Calculated properties

Ba2IrO3 (space group Immm)
functional: r²SCAN
mean atoms-in-molecules (AIM) charge on Ba: 1.49 e
mean atoms-in-molecules (AIM) charge on Ir: 0.76 e
mean atoms-in-molecules (AIM) charge on O: -1.25 e

C₇H₁₅N₃O₅ (space group P2₁)
functional: r2SCAN+rVV10
mean atoms-in-molecules (AIM) charge on C: 0.84 e
mean atoms-in-molecules (AIM) charge on H: 0.29 e
mean atoms-in-molecules (AIM) charge on O: -1.27 e
mean atoms-in-molecules (AIM) charge on N: -1.27 e

AuCaGaLa (space group F4̄3m)
functional: r²SCAN
mean atoms-in-molecules (AIM) charge on Ca: 1.37 e
mean atoms-in-molecules (AIM) charge on La: 1.39 e
mean atoms-in-molecules (AIM) charge on Au: -1.54 e
mean atoms-in-molecules (AIM) charge on Ga: -1.22 e

C18H22CoN4O16 (space group P-1)
functional: r2SCAN+rVV10
mean atoms-in-molecules (AIM) charge on N: 0.39 e
mean atoms-in-molecules (AIM) charge on H: 0.18 e
mean atoms-in-molecules (AIM) charge on Co: 1.46 e
mean atoms-in-molecules (AIM) charge on C: 0.37 e
mean atoms-in-molecules (AIM) charge on O: -0.86 e

CaHf₃Se₈Ti (space group R3̄m)
functional: r2SCAN+rVV10
mean atoms-in-molecules (AIM) charge on Ca: 1.49 e
mean atoms-in-molecules (AIM) charge on Hf: 2.05 e
mean atoms-in-molecules (AIM) charge on Ti: 1.54 e
mean atoms-in-molecules (AIM) charge on Se: -1.15 e

ordered BaTe₀.₅S₀.₅ (space group R3m)
functional: r2SCAN+rVV10
mean atoms-in-molecules (AIM) charge on Ba: 1.42 e
mean atoms-in-molecules (AIM) charge on Te: -1.37 e
mean atoms-in-molecules (AIM) charge on S: -1.47 e

BIr₂RhY (space group P4/mmm)
functional: r²SCAN
mean atoms-in-molecules (AIM) charge on Y: 1.80 e
mean atoms-in-molecules (AIM) charge on Rh: -0.37 e
mean atoms-in-molecules (AIM) charge on Ir: -0.71 e
mean atoms-in-molecules (AIM) charge on B: 0.00 e

BiPd₂ (space group I4/mmm)
functional: r²SCAN
mean atoms-in-molecules (AIM) charge on Pd: -0.27 e
mean atoms-in-molecules (AIM) charge on Bi: 0.53 e

Si (space group C2/m)
functional: r²SCAN
mean atoms-in-molecules (AIM) charge on Si: 0.00 e

In₄NiRh₃ (space group I4/mmm)
functional: r²SCAN
mean atoms-in-molecules (AIM) charge on Ni: -0.26 e
mean atoms-in-molecules (AIM) charge on Rh: -0.73 e
mean atoms-in-molecules (AIM) charge on In: 0.61 e

Tb5Ga3 (space group I4/mcm)
functional: r²SCAN
mean atoms-in-molecules (AIM) charge on Tb: 1.18 e
mean atoms-in-molecules (AIM) charge on Ga: -1.97 e

GaRh₂Zn (space group Fm3̄m)
functional: r²SCAN
mean atoms-in-molecules (AIM) charge on Rh: -0.58 e
mean atoms-in-molecules (AIM) charge on Zn: 0.51 e
mean atoms-in-molecules (AIM) charge on Ga: 0.64 e

Cl₆GaTlZr (space group P3̄1c)
functional: r2SCAN+rVV10
mean atoms-in-molecules (AIM) charge on Tl: 0.80 e
mean atoms-in-molecules (AIM) charge on Ga: 0.80 e
mean atoms-in-molecules (AIM) charge on Zr: 2.43 e
mean atoms-in-molecules (AIM) charge on Cl: -0.67 e

MnP₃Pt₇Y₂ (space group I4̄m2)
functional: r²SCAN
mean atoms-in-molecules (AIM) charge on Y: 1.88 e
mean atoms-in-molecules (AIM) charge on Mn: 1.11 e
mean atoms-in-molecules (AIM) charge on Pt: -0.63 e
mean atoms-in-molecules (AIM) charge on P: -0.16 e

CaMg₂Sn₂Zn₂ (space group R3̄m)
functional: r²SCAN
mean atoms-in-molecules (AIM) charge on Ca: 1.38 e
mean atoms-in-molecules (AIM) charge on Mg: 1.53 e
mean atoms-in-molecules (AIM) charge on Zn: -0.66 e
mean atoms-in-molecules (AIM) charge on Sn: -1.56 e

Fe7O2F14 (space group P-1)
functional: r2SCAN+U
mean atoms-in-molecules (AIM) charge on Fe: 1.87 e
mean atoms-in-molecules (AIM) charge on O: -1.21 e
mean atoms-in-molecules (AIM) charge on F: -0.76 e

Sc5ZrAl4 (space group P4/mmm)
functional: r²SCAN
mean atoms-in-molecules (AIM) charge on Sc: 1.25 e
mean atoms-in-molecules (AIM) charge on Zr: -0.82 e
mean atoms-in-molecules (AIM) charge on Al: -1.36 e

InPd₁₄Y (space group P4/mmm)
functional: r²SCAN
mean atoms-in-molecules (AIM) charge on Y: 1.72 e
mean atoms-in-molecules (AIM) charge on Pd: -0.18 e
mean atoms-in-molecules (AIM) charge on In: 0.86 e

Mo₂Ta (space group P3̄m1)
functional: r²SCAN
mean atoms-in-molecules (AIM) charge on Ta: 0.59 e
mean atoms-in-molecules (AIM) charge on Mo: -0.29 e

F₆InKRb₂ (space group P2₁/c)
functional: r²SCAN
mean atoms-in-molecules (AIM) charge on Rb: 0.91 e
mean atoms-in-molecules (AIM) charge on K: 0.89 e
mean atoms-in-molecules (AIM) charge on In: 2.17 e
mean atoms-in-molecules (AIM) charge on F: -0.81 e

IrMoTi₃ (space group Cmcm)
functional: r²SCAN
mean atoms-in-molecules (AIM) charge on Ti: 1.13 e
mean atoms-in-molecules (AIM) charge on Mo: -0.92 e
mean atoms-in-molecules (AIM) charge on Ir: -2.46 e

Cr₂Mn₄N₃Zn₃ (space group C2/c)
functional: r²SCAN
mean atoms-in-molecules (AIM) charge on Cr: 1.04 e
mean atoms-in-molecules (AIM) charge on Mn: 0.89 e
mean atoms-in-molecules (AIM) charge on Zn: -0.30 e
mean atoms-in-molecules (AIM) charge on N: -1.58 e

AgOTiZr₂ (space group P4/mmm)
functional: r²SCAN
mean atoms-in-molecules (AIM) charge on Zr: 1.23 e
mean atoms-in-molecules (AIM) charge on Ti: 0.89 e
mean atoms-in-molecules (AIM) charge on Ag: -1.75 e
mean atoms-in-molecules (AIM) charge on O: -1.59 e

Cr₂MgMnSe₆ (space group R3)
functional: r²SCAN
mean atoms-in-molecules (AIM) charge on Mg: 1.67 e
mean atoms-in-molecules (AIM) charge on Mn: 1.19 e
mean atoms-in-molecules (AIM) charge on Cr: 1.26 e
mean atoms-in-molecules (AIM) charge on Se: -0.90 e

BaCoP2O7 (space group P-1)
functional: r2SCAN+U
mean atoms-in-molecules (AIM) charge on Ba: 1.71 e
mean atoms-in-molecules (AIM) charge on Co: 1.47 e
mean atoms-in-molecules (AIM) charge on P: 3.87 e
mean atoms-in-molecules (AIM) charge on O: -1.56 e

Ca2Au (space group C2/m)
functional: r²SCAN
mean atoms-in-molecules (AIM) charge on Ca: 1.09 e
mean atoms-in-molecules (AIM) charge on Au: -2.19 e

Ca2MgZn2 (space group Immm)
functional: r²SCAN
mean atoms-in-molecules (AIM) charge on Ca: 1.30 e
mean atoms-in-molecules (AIM) charge on Mg: 0.83 e
mean atoms-in-molecules (AIM) charge on Zn: -1.72 e

SnTiZn (space group Amm2)
functional: r²SCAN
mean atoms-in-molecules (AIM) charge on Ti: 1.08 e
mean atoms-in-molecules (AIM) charge on Zn: -0.34 e
mean atoms-in-molecules (AIM) charge on Sn: -0.74 e

CoCuF₆Sr (space group C2)
functional: r2SCAN+U
mean atoms-in-molecules (AIM) charge on Sr: 1.75 e
mean atoms-in-molecules (AIM) charge on Cu: 1.41 e
mean atoms-in-molecules (AIM) charge on Co: 1.54 e
mean atoms-in-molecules (AIM) charge on F: -0.78 e

CuC3NH4I (space group P-1)
functional: r2SCAN+rVV10
mean atoms-in-molecules (AIM) charge on N: -1.30 e
mean atoms-in-molecules (AIM) charge on H: 0.06 e
mean atoms-in-molecules (AIM) charge on Cu: 0.48 e
mean atoms-in-molecules (AIM) charge on C: 0.34 e
mean atoms-in-molecules (AIM) charge on I: -0.45 e

CoF₆Ge (space group R3̄)
functional: r2SCAN+U
mean atoms-in-molecules (AIM) charge on Co: 1.61 e
mean atoms-in-molecules (AIM) charge on Ge: 2.83 e
mean atoms-in-molecules (AIM) charge on F: -0.74 e

GeLa₄Rh₃ (space group Pmm2)
functional: r²SCAN
mean atoms-in-molecules (AIM) charge on La: 1.28 e
mean atoms-in-molecules (AIM) charge on Rh: -1.31 e
mean atoms-in-molecules (AIM) charge on Ge: -1.18 e